Computed values

With DD-RSH-CAM, we obtain for Pd_Si in 3C-SiC a ZPL energy for electron capture by the +1 charge state of 1.30 eV, a Franck-Condon shift dFC for capture of an electron by a center of charge +1 of 0.29 eV, a ⟨ħω⟩ (e⁻ capture, initial q = +1) of 85 meV, a lower-bound Huang-Rhys factor for capture of an electron by the defect with charge +1 of 3.4, a classical barrier for electron capture by multiphonon emission at a center of charge +1 of 0.86 eV and an Eem (radiative e⁻ capture, initial charge +1) of 1.00 eV.
Calculations on P_i in monoclinic ZrO2 with r2SCAN with HSE06 band edges (remark: a lower state may be missing) yield a ZPL energy for electron capture by the +2 charge state of 2.61 eV, a Franck-Condon shift dFC for capture of an electron by a center of charge +2 of 1.19 eV, a ⟨ħω⟩ (e⁻ capture, initial q = +2) of 68 meV, a lower-bound Huang-Rhys factor for capture of an electron by the defect with charge +2 of 17.7, a classical barrier for electron capture by multiphonon emission at a center of charge +2 of 0.42 eV and an emission FWHM at room temperature for electron capture in charge state +2 of 0.72 eV.